Computed values

1. CdS0.25Te0.75/MgSe on GaSb(001): HSE06 + SOC conduction band offset (second layer relative to the first layer) 0.820 eV, valence band offset (first layer relative to the second layer) 1.51 eV, theoretical band gap Eg of the first layer 1.03 eV, theoretical band gap Eg of the second layer 3.36 eV
2. In0.5625Al0.4375As/GaAs0.5Sb0.5 on InP(001): HSE06 + SOC conduction band offset (second layer relative to the first layer) 0.0621 eV, valence band offset (first layer relative to the second layer) -0.614 eV, theoretical band gap Eg of the first layer 1.29 eV, theoretical band gap Eg of the second layer 0.741 eV
3. In0.3125Ga0.6875As0.75Sb0.25/AlAs0.5625Sb0.4375 on InP(001): HSE06 + SOC conduction band offset (second layer relative to the first layer) 0.680 eV, valence band offset (first layer relative to the second layer) 0.378 eV, theoretical band gap Eg of the first layer 0.495 eV, theoretical band gap Eg of the second layer 1.55 eV
4. In0.5625Al0.0625Ga0.375As/In0.5625Al0.1875Ga0.25P on InP(001): HSE06 + SOC conduction band offset (second layer relative to the first layer) 0.593 eV, valence band offset (first layer relative to the second layer) 0.348 eV, theoretical band gap Eg of the first layer 0.691 eV, theoretical band gap Eg of the second layer 1.63 eV
5. Zn0.375Cd0.625Se/Zn0.5Mg0.5Se on InP(001): HSE06 + SOC conduction band offset (second layer relative to the first layer) 0.766 eV, valence band offset (first layer relative to the second layer) 0.379 eV, theoretical band gap Eg of the first layer 1.62 eV, theoretical band gap Eg of the second layer 2.76 eV
6. In0.9375Ga0.0625As/AlSb on AlAs0.25Sb0.75(001): HSE06 + SOC conduction band offset (second layer relative to the first layer) 1.30 eV, valence band offset (first layer relative to the second layer) -0.273 eV, theoretical band gap Eg of the first layer 0.321 eV, theoretical band gap Eg of the second layer 1.34 eV
7. Si/Ge0.9375Sn0.0625 on Si0.835Ge0.165(001): HSE06 + SOC conduction band offset (second layer relative to the first layer) 0.454 eV, valence band offset (first layer relative to the second layer) -1.11 eV, theoretical band gap Eg of the first layer 1.02 eV, theoretical band gap Eg of the second layer 0.361 eV
8. In0.125Ga0.875N/Al0.25Ga0.75N on GaN(0001): HSE06 + SOC conduction band offset (second layer relative to the first layer) 0.628 eV, theoretical band gap Eg of the first layer 2.75 eV, theoretical band gap Eg of the second layer 3.68 eV